[ωB97M-V/C-PCM//B3LYP-D4] SiGe cluster model Ge(GeH3)2(SiH3)-H undergoing Ge-H oxidation by H2O2 in water, single-step oxidation in 1 M etchant, 3 extra water molecules treated explicitly (remark: this method missed its lab check; the change with temperature is unreliable; B3LYP-D4 and ωB97M-V disagree, so the saddle may be misplaced; probably too high, as this functional overestimates saddles with a long O-O bond; ωB97M-V's barriers for Ge and SiGe are far above those from measured etch rates): lg(k/s⁻¹) per bond from Eyring theory at 80 °C and c(etchant) = 1 mol/L = -13.5
[PBE0-D3(BJ)/SMD//B3LYP-D4] the aqueous cleavage of the Si-N bond of Si(NH2)2(OH)-NHSiH3 (a cluster model of silicon nitride) by water (helped by NH4⁺), 3 further explicit waters, etchant at 1 mol/L, associative path (remark: this method missed its lab check; the change with temperature is unreliable; ωB97M-V's Si-N barriers are far below those from measured etch rates): lg(k/s⁻¹) per bond from Eyring theory at 80 °C and c(etchant) = 1 mol/L = 5.0
[r²SCAN-D4/SMD//B3LYP-D4] aqueous cleavage of the P-O bond of PO(OH)2-OSi(OH)3 (a cluster model of phosphosilicate glass) by water (helped by H3PO4), 3 additional explicit H₂O, etchant at 1 mol L⁻¹, associative reaction path (remark: this method missed its lab check; the change with temperature is unreliable): lg(k/s⁻¹) per bond from Eyring theory at 80 °C and c(etchant) = 1 mol/L = -2.5, lg(k/s⁻¹) per bond from Eyring theory at 160 °C and c(etchant) = 1 mol/L = -0.9
[ωB97M-V/C-PCM//B3LYP-D4] aqueous oxidation of the Si-Si bond of SiH2(OH)-SiH2CH3 (a cluster model of carbon-doped silicon) by peracetic acid, 3 more waters included explicitly, 1 mol dm⁻³ etchant, oxidation proceeds stepwise (remark: this method missed its lab check; the change with temperature is unreliable): lg(k/s⁻¹) per bond from Eyring theory at 80 °C and c(etchant) = 1 mol/L = -1.5
[r²SCAN-D4/SMD//B3LYP-D4] HCl-mediated Si–O bond scission in the SiO2 model cluster Si(OSiH3)2(OH)-OSiH3 in water, adduct-free direct pathway, 1 M etchant as a preformed complex, 3 added explicit waters (remark: this method missed its lab check; the change with temperature is unreliable): decadic logarithm of the Eyring–Polanyi rate per bond in s⁻¹ at 80 °C with the pre-formed etchant complex at 1 mol dm⁻³ = -2.7
[DLPNO-CCSD(T)/CBS//B3LYP-D4 plus ωB97M-V/SMD solvation] Ge–H bond cleavage in Ge(OH)3-H by OH⁻ in aqueous solution, 3 additional explicit H₂O, etchant at 1 mol L⁻¹, associative reaction path (remark: this method missed its lab check; the change with temperature is unreliable; ωB97M-V's barriers for Ge and SiGe are far above those from measured etch rates): lg(k/s⁻¹) per bond from Eyring theory at 80 °C and c(etchant) = 1 mol/L = -4.0
[LC-ωPBE-D3(BJ)/SMD//B3LYP-D4] aqueous-phase reaction of OH⁻ with Si(SiH3)2F-SiH3 (Si cluster model) that breaks the Si-Si bond, 3 additional explicit H₂O, etchant at 1 mol L⁻¹, associative reaction path (remark: this method missed its lab check; the change with temperature is unreliable; rough, as its top isn't a saddle): lg(k/s⁻¹) per bond from Eyring theory at 80 °C and c(etchant) = 1 mol/L = 6.3
[PBE0-D3(BJ)/SMD//B3LYP-D4] aqueous cleavage of the Si-Si bond of SiH2(OH)-SiH2PH2 (a cluster model of phosphorus-doped silicon) by HF, 3 additional explicit H₂O, etchant at 1 mol L⁻¹, associative reaction path (remark: this method missed its lab check; the change with temperature is unreliable): lg(k/s⁻¹) per bond from Eyring theory at 80 °C and c(etchant) = 1 mol/L = -1.1
[PBE0-D3(BJ)/SMD//B3LYP-D4] HF2⁻-induced splitting of Si(OSiH3)(OH)2-OSiH3 (SiO2 model cluster) at its Si–O bond under aqueous conditions, 3 additional explicit H₂O, etchant at 1 mol L⁻¹, associative reaction path (remark: this method missed its lab check; the change with temperature is unreliable): lg(k/s⁻¹) per bond from Eyring theory at 80 °C and c(etchant) = 1 mol/L = 3.4
[LC-ωPBE-D3(BJ)/SMD//B3LYP-D4] aqueous cleavage of the Ge-O bond of Ge(GeH3)3-OH (a cluster model of germanium) by F⁻, 3 additional explicit H₂O, etchant at 1 mol L⁻¹, associative reaction path (remark: this method missed its lab check; the change with temperature is unreliable): lg(k/s⁻¹) per bond from Eyring theory at 80 °C and c(etchant) = 1 mol/L = -0.6
[r²SCAN-D4/SMD//B3LYP-D4] HF-mediated Ge–Si bond scission in the SiGe model cluster GeH(GeH3)(SiH3)-SiH3 in water, reactants plus 3 explicit H2O, etchant conc. 1 M, direct non-adduct route (remark: this method missed its lab check; the change with temperature is unreliable; ωB97M-V's barriers for Ge and SiGe are far above those from measured etch rates): lg(k/s⁻¹) per bond from Eyring theory at 80 °C and c(etchant) = 1 mol/L = -14.2
[ωB97M-V/C-PCM//B3LYP-D4] Al-O bond-breaking reaction in aqueous etching of Al silicate by the Cl⁻ ion (cluster model Al(OH)2(H2O)-OSi(OH)3), 3 additional explicit waters, etchant concentration 1 mol/L, via initial coordination of the entering group to the metal (remark: this method missed its lab check; the change with temperature is unreliable; the metal has fewer neighbors than in many solids, so may react far more easily than its film; the metal may hold too few waters; ωB97M-V's barriers on metals are below measured ones; forms with a further bridge, which can be much lower, were left out): lg(k/s⁻¹) per bond from Eyring theory at 80 °C and c(etchant) = 1 mol/L = 5.1
[r²SCAN-D4/SMD//B3LYP-D4] aqueous Ge-O scission with F⁻ as the etching species (Ge(OGeH3)(OH)2-OGeH3 cluster for GeO2), 3 additional explicit H₂O, etchant at 1 mol L⁻¹, associative reaction path (remark: this method missed its lab check; the change with temperature is unreliable): lg(k/s⁻¹) per bond from Eyring theory at 80 °C and c(etchant) = 1 mol/L = 3.3
[LC-ωPBE-D3(BJ)/SMD//B3LYP-D4] the aqueous cleavage of the Si-O bond of Si(OH)3-OZr(OH)3 (a cluster model of a silicate of Zr) by water, 3 further explicit waters, in pure water, associative path (remark: this method missed its lab check; the change with temperature is unreliable; the metal has fewer neighbors than in many solids, so may react far more easily than its film; the metal may hold too few waters; forms with a further bridge, which can be much lower, were left out): base-10 logarithm of the per-bond Eyring rate (s⁻¹) in neat water at 80 °C = 1.5, base-10 logarithm of the per-bond Eyring rate (s⁻¹) in neat water at 160 °C = 3.3
[ωB97M-V/C-PCM//B3LYP-D4] the aqueous cleavage of the Si-N bond of Si(NH2)3-N(SiH3)2 (a cluster model of silicon nitride) by water (helped by H3PO4), 3 further explicit waters, etchant at 1 mol/L, associative path (remark: this method missed its lab check; the change with temperature is unreliable; probably overstates the barrier, as another protonated group would leave first; ωB97M-V's Si-N barriers are far below those from measured etch rates): lg(k/s⁻¹) per bond from Eyring theory at 80 °C and c(etchant) = 1 mol/L = -2.4, lg(k/s⁻¹) per bond from Eyring theory at 160 °C and c(etchant) = 1 mol/L = 0.6
[r²SCAN-D4/SMD//B3LYP-D4] Si–N bond-breaking reaction between OH⁻ and a cluster mimicking silicon nitride (Si(OH)3-NH2) under aqueous conditions, 4 additional explicit H₂O, etchant at 1 mol L⁻¹, associative reaction path (remark: this method missed its lab check; the change with temperature is unreliable; ωB97M-V's Si-N barriers are far below those from measured etch rates): lg(k/s⁻¹) per bond from Eyring theory at 80 °C and c(etchant) = 1 mol/L = 5.1
[PBE0-D3(BJ)/SMD//B3LYP-D4] the aqueous cleavage of the Si-Si bond of SiH(OH)2-SiH3 (a cluster model of silicon) by HF, 3 further explicit waters, etchant at 1 mol/L, associative path (remark: this method missed its lab check; the change with temperature is unreliable): lg(k/s⁻¹) per bond from Eyring theory at 80 °C and c(etchant) = 1 mol/L = 1.2
[LC-ωPBE-D3(BJ)/SMD//B3LYP-D4] HF2⁻-induced splitting of Ge(OH)2F-OGe(OH)3 (GeO2 model cluster) at its Ge–O bond under aqueous conditions, 3 additional explicit H₂O, etchant at 1 mol L⁻¹, associative reaction path (remark: this method missed its lab check; the change with temperature is unreliable): lg(k/s⁻¹) per bond from Eyring theory at 80 °C and c(etchant) = 1 mol/L = 7.5
[LC-ωPBE-D3(BJ)/SMD//B3LYP-D4] aqueous cleavage of the Si-O bond of Si(OH)2-O in the ring Si(OH)2O(Si(OH)2O)2 (a cluster model of strained SiO2) by HF, 3 additional explicit H₂O, etchant at 1 mol L⁻¹, associative reaction path (remark: this method missed its lab check; the change with temperature is unreliable): lg(k/s⁻¹) per bond from Eyring theory at 80 °C and c(etchant) = 1 mol/L = 3.6
[r²SCAN-D4/SMD//B3LYP-D4] the aqueous oxidation of the Ge-Si bond of Ge(SiH3)3-SiH3 (a cluster model of SiGe) by HO2⁻, 3 further explicit waters, etchant at 1 mol/L, multistep oxidation (remark: this method missed its lab check; the change with temperature is unreliable; the vibrations don't confirm a saddle; a lower path may exist; ωB97M-V's barriers for Ge and SiGe are far above those from measured etch rates): lg(k/s⁻¹) per bond from Eyring theory at 80 °C and c(etchant) = 1 mol/L = 6.3
[LC-ωPBE-D3(BJ)/SMD//B3LYP-D4] aqueous cleavage of the Si-O bond of SiH-O at a corner of the cage Si4O6, whose other corners bear H (a cluster model of hydrogen silsesquioxane) by H3PO4, 3 additional explicit H₂O, etchant at 1 mol L⁻¹, associative reaction path (remark: this method missed its lab check; the change with temperature is unreliable): lg(k/s⁻¹) per bond from Eyring theory at 80 °C and c(etchant) = 1 mol/L = 5.5, lg(k/s⁻¹) per bond from Eyring theory at 160 °C and c(etchant) = 1 mol/L = 4.9
[r²SCAN-D4/SMD//B3LYP-D4] aqueous cleavage of the Si-O bond of Si(OH)2(O⁻)-OSiH3 (a cluster model of SiO2 in an alkali) by HF with H3O⁺, associative reaction path, 1 M etchant as a preformed complex, 3 added explicit waters (remark: this method missed its lab check; the change with temperature is unreliable): decadic logarithm of the Eyring–Polanyi rate per bond in s⁻¹ at 80 °C with the pre-formed etchant complex at 1 mol dm⁻³ = 7.4
[LC-ωPBE-D3(BJ)/SMD//B3LYP-D4] aqueous cleavage of the Al-O bond of [Al(OH)3-OSi(OH)3]⁻ (a cluster model of a silicate of Al) by H2O2 (keeping its O-O bond), 3 additional explicit waters, etchant concentration 1 mol/L, via initial coordination of the entering group to the metal (remark: this method missed its lab check; the change with temperature is unreliable; the metal has fewer neighbors than in many solids, so may react far more easily than its film; the metal may hold too few waters; ωB97M-V's barriers on metals are below measured ones; forms with a further bridge, which can be much lower, were left out): lg(k/s⁻¹) per bond from Eyring theory at 80 °C and c(etchant) = 1 mol/L = 0.1
[PBE0-D3(BJ)/SMD//B3LYP-D4] acid-mediated hydrolysis of the silicon–fluorine bond by aqueous H3O⁺ on a halogen-etched silicon surface modeled as a SiH2(SiH3)–F cluster, 3 additional explicit H₂O, etchant at 1 mol L⁻¹, associative reaction path (remark: this method missed its lab check; the change with temperature is unreliable; probably too high, as the hydronium must stay beside the bond): lg(k/s⁻¹) per bond from Eyring theory at 80 °C and c(etchant) = 1 mol/L = 1.0, lg(k/s⁻¹) per bond from Eyring theory at 160 °C and c(etchant) = 1 mol/L = 1.7
[ωB97M-V/C-PCM//B3LYP-D4] aqueous cleavage of the Sn-O bond of Sn(OH)3-OSn(OH)2CH3 (a cluster model of a tin-oxo resist) by H2O2 (keeping its O-O bond), 3 additional explicit waters, etchant concentration 1 mol/L, via initial coordination of the entering group to the metal (remark: this method missed its lab check; the change with temperature is unreliable; rough, as its top isn't a saddle; the metal has fewer neighbors than in many solids, so may react far more easily than its film; the metal may hold too few waters; ωB97M-V's barriers on metals are below measured ones; forms with a further bridge, which can be much lower, were left out): lg(k/s⁻¹) per bond from Eyring theory at 80 °C and c(etchant) = 1 mol/L = 2.4
[LC-ωPBE-D3(BJ)/SMD//B3LYP-D4] N(CH3)4⁺-assisted Si–O cleavage by aqueous OH⁻ in the Si(OSiH3)2(OH)-OSiH3 model of SiO2, associative reaction path, 1 M etchant as a preformed complex, 3 added explicit waters (remark: this method missed its lab check; the change with temperature is unreliable): decadic logarithm of the Eyring–Polanyi rate per bond in s⁻¹ at 80 °C with the pre-formed etchant complex at 1 mol dm⁻³ = 2.8
[LC-ωPBE-D3(BJ)/SMD//B3LYP-D4] Ge-O hydrolysis step in acidic wet etching of GeO2 (modeled by the GeCl3-OGeH3 cluster) with aqueous H3O⁺, 3 additional explicit H₂O, etchant at 1 mol L⁻¹, associative reaction path (remark: this method missed its lab check; the change with temperature is unreliable): lg(k/s⁻¹) per bond from Eyring theory at 80 °C and c(etchant) = 1 mol/L = 0.6, lg(k/s⁻¹) per bond from Eyring theory at 160 °C and c(etchant) = 1 mol/L = 0.9
[DLPNO-CCSD(T)/CBS//B3LYP-D4 plus ωB97M-V/SMD solvation] aqueous-phase reaction of water with SiH2(OSiH3)–OSiH3 (hydrogen silsesquioxane cluster model) that breaks the Si–O bond, associative pathway in pure water, 3 extra explicit H2O (remark: this method missed its lab check; the change with temperature is unreliable): base-10 logarithm of the per-bond Eyring rate (s⁻¹) in neat water at 80 °C = -1.4, base-10 logarithm of the per-bond Eyring rate (s⁻¹) in neat water at 160 °C = -0.4
[r²SCAN-D4/SMD//B3LYP-D4] Si-N bond breaking by 2 HF (aqueous, Si3N4 cluster model Si(NH2)2F-NHSiH3), associative reaction path, 1 M etchant as a preformed complex, 3 added explicit waters (remark: this method missed its lab check; the change with temperature is unreliable; probably overstates the barrier, as another protonated group would leave first; ωB97M-V's Si-N barriers are far below those from measured etch rates): decadic logarithm of the Eyring–Polanyi rate per bond in s⁻¹ at 80 °C with the pre-formed etchant complex at 1 mol dm⁻³ = 5.0
[LC-ωPBE-D3(BJ)/SMD//B3LYP-D4] the aqueous cleavage of the Y-O bond of YCl2(H2O)-OY(OH)2(H2O) (a cluster model of Y2O3) by acid hydrolysis with H3O⁺, 3 further explicit waters, etchant at 1 mol/L, hydrolysis (remark: this method missed its lab check; the change with temperature is unreliable; the metal has fewer neighbors than in many solids, so may react far more easily than its film; the metal may hold too few waters; ωB97M-V's barriers on metals are below measured ones; forms with a further bridge, which can be much lower, were left out): lg(k/s⁻¹) per bond from Eyring theory at 80 °C and c(etchant) = 1 mol/L = 4.4, lg(k/s⁻¹) per bond from Eyring theory at 160 °C and c(etchant) = 1 mol/L = 5.7
[r²SCAN-D4/SMD//B3LYP-D4] Ge–Si bond cleavage in Ge(SiH3)(OH)2-SiH3 (SiGe cluster model) by HO2⁻ in aqueous solution with the anion's O–O bond left intact, 3 additional explicit H₂O, etchant at 1 mol L⁻¹, associative reaction path (remark: this method missed its lab check; the change with temperature is unreliable; ωB97M-V's barriers for Ge and SiGe are far above those from measured etch rates): lg(k/s⁻¹) per bond from Eyring theory at 80 °C and c(etchant) = 1 mol/L = 0.3
[DLPNO-CCSD(T)/CBS//B3LYP-D4 plus ωB97M-V/SMD solvation] aqueous cleavage of the B-N bond of B(OH)2-NHB(NH2)2 (a cluster model of boron nitride) by OH⁻, 3 additional explicit H₂O, etchant at 1 mol L⁻¹, associative reaction path (remark: this method missed its lab check; the change with temperature is unreliable): lg(k/s⁻¹) per bond from Eyring theory at 80 °C and c(etchant) = 1 mol/L = 1.0